Within GFN1-xTB (tight binding), Ga6AlN2As5 in Cm is found to have an atomic volume of 20 Å3/atom.
Within r²SCAN, K2AgF3 in P-3m1, #164 is found to have an atomic volume of 17 Å3/atom.
Within MACE-MPA-0 (machine-learned potential), K2TaNbO6 in P4/mmm, #123 is found to have an atomic volume of 13 Å3/atom.
InSbSTe2 in Imm2 was studied in GGA-PBEsol, where its atomic volume equals 27 Å3/atom.
ZrTa3O6 in R-3, #148 was studied in HSE06, where its atomic volume equals 14 Å3/atom.
filled beta-cristobalite-type CsTaN2 in Fd-3m, #227 was studied in PET-OMat-S (machine-learned potential), where its atomic volume equals 22 Å3/atom.
Y2ZnIn in Fm-3m was studied in GGA-PBEsol, where its atomic volume equals 24 Å3/atom.
Mn2Fe3Zn4 in P-3m1, #164 (at 12 gigapascals) was studied in GGA-PBEsol, where its atomic volume equals 11 Å3/atom.
Zr5Ti3Co2Ag6 in I4mm, #107 (at 5 gigapascals) was studied in PET-OMat-S (machine-learned potential), where its atomic volume equals 17 Å3/atom.
Li3NpO4 in Fmmm was studied in SevenNet-l3i5 (machine-learned potential), where its atomic volume equals 11 Å3/atom.
LiAgCrO4 in I-4, #82 ([001] axis strained uniaxially by +3.6%) was studied in r²SCAN, where its atomic volume equals 15 Å3/atom.
Within PET-OMat-S+D3(BJ) (machine-learned potential), Hf2SnSe6 in P-31m, #162 is found to have an atomic volume of 25 Å3/atom.
Within GGA-PBEsol, IrCoSi in P4/nmm, #129 is found to have an atomic volume of 12 Å3/atom.
AuRhO2 in P63/mmc, #194 was studied in GGA-PBEsol, where its atomic volume equals 13 Å3/atom.
Pb3CdSe4 in I4/mmm, #139 was studied in LDA, where its atomic volume equals 26 Å3/atom.
Al4NP2Sb in Pm, #6 was studied in PET-MAD-S 1.6 (machine-learned potential), where its atomic volume equals 19 Å3/atom.